First-principles data

gaseous Pt(CO)3⁻, doublet, anion of: tricarbonylplatinum
functional: ωB97X-D3(BJ)
stockholder (Hirshfeld) charge on Pt: -0.06 e
Hirshfeld charge on each CO ligand: -0.32 e
unpaired spin population on platinum from Hirshfeld analysis: 0.20
spin population of each coordinated CO from Hirshfeld analysis: 0.27